Simulation summary

r2SCAN ΔSCF on r2SCAN+rVV10 geometries run on C-type (bixbyite) Y₂O₃(111) without adsorbates, surface O atom (bonded to H and 3 Y; 0.2 Å above the adsorbate-free surface's top heavy atom) beside reacted acetic acid (split into C2H3O2 (on Y) and H (on O)), coverage 0.52 per nm² (remark: its lab check passed, but had no case like this; other products may be lower) finished: core-level O 1s binding energy (from the vacuum level of the adsorbate-free surface, calibrated to one measured line) = 536.53 eV, core-level O 1s binding-energy shift (relative to the substrate's own line) = 2.72 eV, initial-state part of the O 1s shift (relative to the substrate's own line) = 1.33 eV, final-state (screening) part of the O 1s shift (relative to the substrate's own line) = 1.39 eV
PBE0-D3(BJ)//ωB97X-D3(BJ) run on the gas-phase ion-pair formation e⁻ + ZrHCl → ZrH⁺ + Cl⁻ + e⁻ (remark: not checked against measurements) finished: thermochemical threshold energy at 0 K = 8.29 eV
DFT (LDA) run on TiO₂ with a rutile-type crystal structure, (100) film at 0% biaxial strain, space group P42/mnm, the ideal rutile cell's axes, single domain at 0 K and fixed strain (remark: the same calculation in r2SCAN+rVV10 missed its lab check; undoped rutile TiO2 comes out much too soft) finished: permittivity between fields of ±1 MV/cm (normal to the film) = 176, polarization induced by 1 MV/cm (normal to the film) = 15.52 μC/cm², energy density stored at 1 MV/cm (normal to the film) = 7.35 J/cm³
HSE06-D3(BJ)//r2SCAN+rVV10 run on a-SiO₂ slab with 4.1 surface OH per nm², bis(ethylcyclopentadienyl)ruthenium adsorbed on a full inhibitor layer of butyl(dimethylamino)dimethylsilane (bound by SiMe2(nBu)(NMe2) + H* → SiC6H15* + C2H7N; 2.1 per nm²), less one molecule per cell,, 1.45 nm² cell (remark: not checked against measurements; one patch of a glass that a learned potential made; the slab has a lower form) finished: molecular adsorption energy (negative if bound) = -1.17 eV
rev-vdW-DF2 run on SiCl3N(CH3)2 adsorbed on Ni/Si-terminated NiSi(111) finished: shortest bond from adsorbate N to surface Si = 2.27 Å, C-N bond length within the adsorbate = 1.50 Å, N-Si bond length within the adsorbate = 1.80 Å, longest Si-Cl bond length within the adsorbate = 2.05 Å
rev-vdW-DF2//r2SCAN+rVV10 run on hydroxylated m-HfO₂(1̄11), OH_t = 2.3 nm⁻² and OH_br = 2.3 nm⁻² (t = terminal, br = bridging), reaction O-H* + HfCp(NMe2)3 → O-Hf(C5H5)(NMe2)2* + HNMe2 (first ligand exchange), 1.31 nm² cell (remark: not checked against measurements) finished: adsorption energy before reaction (negative if bound) = -0.72 eV, reaction energy (from the separated reactants to the separated products, at the best site found) = -2.57 eV
r2SCAN on r2SCAN+rVV10 geometries run on 2H-MoSe2 (P63/mmc) with Re on 12.5% of the Mo sites (2.0×10²¹ cm⁻³), bulk layered crystal, periodic array of neutral dopants, at the undoped r2SCAN+rVV10 lattice, no spin-orbit coupling (remark: the same calculation in HSE06 missed its lab check) finished: optical effective mass (undoped host with as many electrons in rigid bands) = 0.781 m_e, unscreened plasma energy (undoped host with as many electrons in rigid bands) = 1.89 eV
optB88-vdW//rev-vdW-DF2 run on an adlayer of SiH3 on Si-terminated C49-TiSi2(021) (axes a < c < b), 1.36 nm² cell (remark: not checked against measurements; the surface itself rearranges; at best metastable in rev-vdW-DF2) finished: mean formation energy per adsorbate (11.1 per nm², against SiH4(g) and H2(g)) = 0.32 eV